## TiN in Fm-3m, No. 225, boron atoms randomly occupying nitrogen lattice sites, concentration 24% on the nitrogen sublattice, 12.0 per 100 sites overall
PBEsol results
crystal density: 5.23 g cm⁻³
(V − V_perfect)/V_perfect at equal number of lattice sites (uncertainty ≥ 0.5 pp): 4.0 %